Relaxed structures from a DFT study of these cases:
- a Si dangling bond (backed by three O) with added O near the interface of SiO2 on Si0.75Ge0.25(001) strained to Si
- a Si dangling bond (backed by three O) near the interface of SiO2 on Si0.75Ge0.25(001) strained to Si

They can include metastable forms and reference structures, such as a clean host or a free molecule. Learned potentials proposed many of the starting structures, and made any amorphous part.

A periodic cell (Ge20H5O70Si113, charge -1), relaxed in HSE06:
208
Lattice="10.8886 0 0 0 10.8886 0 0.5327 0.1803 30.2467" pbc="T T T"
O 2.83 8.184 0.19
O 8.328 2.711 0.272
Si 4.421 4.136 0.642
Si 1.664 7.096 0.6
Si 3.943 9.316 0.634
Si 1.281 1.256 0.702
Si 7.251 1.558 0.754
Si 9.457 3.771 0.834
Si 7.472 7.382 0.78
Si 9.155 9.122 0.751
Si 2.827 5.425 1.859
Si 5.591 8.203 1.948
Si 2.824 0.028 1.975
Si 8.337 5.52 1.971
Si 0.103 8.205 1.965
Si 5.691 2.771 2.05
Si 8.294 10.855 2.102
Si 0.061 2.598 2.175
Si 4.216 1.404 3.315
Si 1.512 4.067 3.312
Si 4.213 6.781 3.265
Si 1.477 9.546 3.347
Si 7.012 4.146 3.394
Si 9.71 6.808 3.373
Si 6.859 9.551 3.408
Si 9.619 1.281 3.519
Si 2.883 2.76 4.705
Ge 5.543 5.444 4.738
Si 2.879 8.172 4.657
Si 8.304 8.188 4.704
Si 8.32 2.758 4.779
Ge 0.149 5.408 4.753
Ge 0.128 10.818 4.837
Ge 5.509 10.913 4.782
Ge 1.524 1.396 6.144
Ge 1.542 6.831 6.126
Ge 6.951 6.84 6.14
Si 4.159 9.503 6.138
Ge 6.934 1.41 6.169
Si 4.197 4.077 6.151
Si 9.67 4.061 6.176
Si 9.613 9.476 6.187
Si 5.552 2.758 7.543
Si 2.876 5.444 7.535
Si 8.309 5.429 7.515
Si 5.547 8.195 7.521
Si 11.007 8.152 7.524
Si 2.848 10.873 7.527
Si 8.296 10.885 7.539
Si 11.019 2.726 7.552
Si 4.188 1.382 8.862
Si 9.639 1.371 8.907
Si 1.518 4.069 8.886
Si 6.954 4.083 8.89
Si 4.207 6.832 8.901
Si 9.654 6.792 8.873
Si 1.48 9.513 8.878
Si 6.92 9.535 8.886
Si 8.298 8.162 10.208
Si 2.885 2.739 10.26
Si 8.3 2.746 10.282
Ge 5.575 5.439 10.279
Ge 11.006 5.405 10.262
Si 2.85 8.2 10.265
Ge 5.527 10.911 10.26
Ge 10.996 10.859 10.284
Si 9.595 9.472 11.634
Ge 1.535 1.371 11.667
Ge 6.891 1.417 11.697
Si 4.219 4.068 11.682
Si 9.654 4.065 11.692
Ge 1.514 6.794 11.669
Ge 6.977 6.834 11.686
Si 4.162 9.569 11.671
Si 11.037 2.719 13.03
Si 10.934 8.109 13.001
Si 5.551 8.238 12.983
Si 8.224 10.818 12.975
Si 2.914 5.43 13.057
Si 8.333 5.431 13.083
Si 2.858 10.904 13.124
Si 5.532 2.785 13.153
Si 9.608 1.288 14.231
Si 1.419 9.435 14.308
Si 1.551 4.055 14.389
Si 4.267 6.887 14.359
Si 6.873 9.526 14.415
Si 4.177 1.42 14.55
Si 6.972 4.139 14.489
Si 9.638 6.804 14.484
Si 10.89 10.755 15.573
Si 8.372 2.65 15.671
Si 2.806 8.158 15.687
Ge 11.087 5.412 15.789
Ge 5.771 5.749 15.834
Si 8.252 8.212 15.792
Si 3.01 2.972 15.931
Ge 5.574 10.916 15.89
O 1.052 0.885 16.305
Si 10.068 3.62 16.951
Si 7.296 1.17 17.129
Si 4.2 4.602 17.061
Si 1.807 6.574 17.103
Si 3.959 9.606 17.086
Si 9.404 9.754 17.068
Si 0.795 2.009 17.444
O 2.301 2.627 17.424
Ge 6.933 7.182 17.51
O 3.019 5.605 17.62
O 8.363 10.909 17.614
H 3.02 10.537 17.769
O 5.022 3.984 18.318
H 9.614 4.01 18.296
O 6.807 2.034 18.418
O 1.089 7.218 18.407
O 9.986 8.959 18.373
Si 5.331 8.573 18.624
O 11.184 1.238 18.767
Si 6.313 3.417 19.098
O 7.539 4.487 19.145
O 9.588 6.433 19.185
Si 10.629 7.688 19.156
Si 8.015 6.031 19.4
O 5.919 9.871 19.449
O 4.757 7.542 19.763
Si 10.923 1.267 20.365
O 5.822 3.118 20.584
O 11.052 8.182 20.625
O 9.337 1.209 20.735
O 0.674 2.647 20.867
O 4.655 0.803 21.011
O 7.767 6.324 20.982
Si 5.641 10.421 20.958
O 0.706 10.806 20.963
O 3.252 2.977 21.257
Si 4.571 7.675 21.38
Si 4.71 2.354 21.472
O 7.053 10.897 21.546
Si 10.95 9.463 21.616
O 1.596 4.98 21.662
O 3.057 7.255 21.722
Si 8.602 0.267 21.848
Si 1.776 3.362 21.807
O 4.94 9.207 21.769
O 9.366 9.733 21.843
O 5.551 6.692 22.187
Si 7.038 6.123 22.43
Si 2.339 6.087 22.587
O 6.994 4.563 22.87
O 5.229 2.544 22.984
O 0.799 9.172 22.997
O 8.73 0.965 23.283
O 1.467 2.799 23.276
O 3.483 5.255 23.366
O 7.728 6.971 23.615
O 1.361 6.732 23.674
Si 6.211 3.51 23.838
H 2.001 3.013 24.043
Si 0.7 8.112 24.222
O 10.039 7.761 24.459
Si 8.086 1.209 24.739
O 7.215 2.57 24.669
O 5.348 4.365 24.898
Si 3.921 5.114 24.908
Si 8.616 7.252 24.948
O 7.183 10.808 25.146
O 1.361 8.652 25.541
O 2.772 4.171 25.553
O 4.044 6.556 25.587
O 9.308 1.452 25.759
O 8.752 5.849 25.767
O 7.992 8.408 25.9
O 5.475 8.771 25.928
Si 6.867 9.559 26.142
O 2.888 10.866 26.072
O 0.73 2.733 26.387
Si 2.204 9.609 26.614
Si 4.498 7.692 26.66
Si 2.021 3.573 26.848
Si 10.152 2.244 26.878
O 9.335 3.619 27.23
Si 8.953 5.199 27.235
O 3.229 8.436 27.273
O 6.888 10.203 27.64
O 3.07 2.682 27.673
O 5.262 4.178 27.68
O 1.59 4.826 27.775
O 5.358 6.859 27.789
O 1.058 9.886 27.805
O 5.372 1.498 28.021
O 7.572 5.384 28.045
O 10.138 6.035 27.987
O 10.354 1.198 28.103
Si 4.541 2.849 28.279
Si 5.992 5.48 28.329
Si 6.136 0.254 28.714
Si 0.57 5.54 28.784
Si 11.038 10.755 28.768
O 9.895 9.786 29.439
O 1.376 6.719 29.544
H 7.721 7.315 29.597
O 5.115 10.219 29.571
O 7.222 0.929 29.711
O 4.415 3.149 29.876
O 10.941 4.453 29.864
O 5.772 5.39 29.949
H 2.381 2.395 30.004
O 0.944 0.351 30.106
